vdW-DF2 run on BCl3 on clean TiN(100), adsorbed as the whole molecule, 0.86 per square nanometre finished: shortest bond from adsorbate B to surface N = 1.45 Å